Calculated properties

- tetragonal SrSnO3, P = 6 GPa: r²SCAN optical transition energy (median) 9.947 eV